First-principles data

| formula | symmetry | case | observed | method | remark | result |
|---|---|---|---|---|---|---|
| Al4PAs2Sb | R3m | +3% uniaxial strain along [0001], other dimensions held | - | DFT-LDA | - | energy relative to the unstrained cell 9.122 meV/atom; uniaxial stress, positive in tension 4.083 GPa |
| wurtzite ZnS | P63mc | - | ZnS (phase not stated): thermal conductivity = 0.26 W/(cm K) (300 K); ZnS (wurtzite, P63mc): thermal conductivity = 27 W/(m K) (in the basal plane); ZnS (zincblende, F-43m): thermal conductivity = 0.264 W/(cm K) (273 K) | PET-MAD-S 1.6 (machine-learned potential) | - | mean lattice thermal conductivity at 300 K 41.90 W/(m K); lattice thermal conductivity across the c axis at 300 K 41.38 W/(m K); lattice thermal conductivity along the c axis at 300 K 42.94 W/(m K); mean lattice thermal conductivity at 300 K with a single isotope of each element 47.19 W/(m K) |
| GeSi<sub>9</sub>C<sub>2</sub> | #25 | +1.6% [100] uniaxial strain | - | MS0 | doubtful: the gap is so narrow that the bands may be crossed or inverted | calculated band gap 0.13 eV |
| CsBeBr<sub>3</sub> | #36 | - | - | PET-OMat-S+D3(BJ) (machine-learned potential) | doubtful: it relaxed to a cell whose proportions differ from the given one's by over 8% | volume 32.3 Å³/atom |